DFT results

| crystal | symmetry | functional | result |
|---|---|---|---|
| NaMgBi | Pnma | HSE06+D3 | calculated least direct gap 0.83 eV; density 5.51 g/cm³ |
| Ba2Cd2SbAs2 | C2/m | r²SCAN+rVV10 | mean electron mass 0.26 electron masses |
| Ti6Cu8Be15 | Fm-3m | r2SCAN | energy of formation -0.26 eV per atom |
| half-Heusler LiMgBi | - | r²SCAN with spin-orbit coupling | spin splitting at the conduction edge in r2SCAN 0.000 meV; spin splitting at the valence edge in r2SCAN 0.000 meV; split-off energy of the valence edge in r2SCAN 2.065 eV; linear coefficient of the conduction edge's spin splitting in r2SCAN 0.00 eV Å; valley splitting of the valence edge in r2SCAN 0.000 meV |